KRbCd2F6 in Fm-3m
functional: PBE
remark: doubtful
orientationally averaged effective hole mass (harmonic average): 0.967 m₀

Ti2AgNaRb2O6 in No. 5
functional: PBEsol
remark: doubtful
orientationally averaged effective hole mass (harmonic average): 4.061 m₀

AlY2BN4 in No. 8, under 5 GPa
functional: PBE
orientationally averaged effective hole mass (harmonic average): 1.857 m₀

AgCdVO4 in Pnma
functional: LAK
remark: doubtful
orientationally averaged effective hole mass (harmonic average): 2.974 m₀

Al4GaSb5 in No. 44
functional: LDA
orientationally averaged effective hole mass (harmonic average): 0.155 m₀

fluorite TiO2 in Fm-3m
functional: r2SCAN
orientationally averaged effective hole mass (harmonic average): 0.572 m₀
measured: TiO2 (anatase, I41/amd): hole mass = 0.8 m_e

SnCaCl4 in No. 129
functional: LDA
orientationally averaged effective hole mass (harmonic average): 1.431 m₀

Al3InZn2O8 in No. 8, -1% strain applied along the [100] axis
functional: PBE
remark: doubtful
orientationally averaged effective hole mass (harmonic average): 2.065 m₀

ScZnInO4 in R3m
functional: PBEsol
orientationally averaged effective hole mass (harmonic average): 1.922 m₀
Hill shear modulus: 53.21 GPa
VRH-averaged elastic modulus E: 143.3 GPa
stiffness matrix element C11: 248.6 GPa
stiffness matrix element C12: 155.7 GPa

SnTiBa2O6 in No. 123, +2.4% strain applied along the [001] axis
functional: PW91
remark: doubtful
orientationally averaged effective hole mass (harmonic average): 1.444 m₀

Al3Ga3Sc2N8 in No. 6
functional: PBEsol
orientationally averaged effective hole mass (harmonic average): 0.671 m₀

Zr2Y2O7 pyrochlore, under biaxial strain of -2.4% in the (001) plane
functional: PBEsol
remark: doubtful
orientationally averaged effective hole mass (harmonic average): 0.808 m₀

Mg2Cd4Se3Te3 in P3m1
functional: GLLB-SC
orientationally averaged effective hole mass (harmonic average): 0.345 m₀

MgPbSeTe in No. 156
functional: PBEsol
orientationally averaged effective hole mass (harmonic average): 0.449 m₀

MoO3 in Pna21
functional: RPBE
remark: doubtful
orientationally averaged effective hole mass (harmonic average): 3.638 m₀

TaBiCs4Br12 in No. 164
functional: PW91
orientationally averaged effective hole mass (harmonic average): 2.250 m₀

YGa4AlN6 in Cm
functional: PBE
orientationally averaged effective hole mass (harmonic average): 1.512 m₀
Hill shear modulus: 77.67 GPa
VRH-averaged elastic modulus E: 200.5 GPa
VRH Poisson's ratio: 0.291
polycrystalline longitudinal elastic wave velocity vl: 7.048 km/s

Nb2AlScO8 in No. 21, under biaxial strain of +1.2% in the (010) plane
functional: optB88-vdW
remark: doubtful
orientationally averaged effective hole mass (harmonic average): 3.394 m₀

SnGeSi4N8 in Pm, +2.4% uniaxial strain along [100], other dimensions held
functional: PBE
remark: doubtful
orientationally averaged effective hole mass (harmonic average): 1.493 m₀
E_strained − E_unstrained: 5.373 meV/atom

AsInS2Te in No. 44
functional: PBE
remark: doubtful: the gap is so narrow that the bands may be inverted
orientationally averaged effective hole mass (harmonic average): 0.430 m₀

NbAlPb2O6 in No. 123
functional: PBE
orientationally averaged effective hole mass (harmonic average): 0.486 m₀

AlGa2As3 in No. 44, under biaxial strain of +2% in the (001) plane
functional: GLLB-SC
orientationally averaged effective hole mass (harmonic average): 0.155 m₀

MgZnSi2O6 in Pmc21
functional: PBE
orientationally averaged effective hole mass (harmonic average): 5.865 m₀

zincblende GaSb
functional: MS2
orientationally averaged effective hole mass (harmonic average): 0.062 m₀
measured: hole mass = 0.06 m_e (smallest effective mass)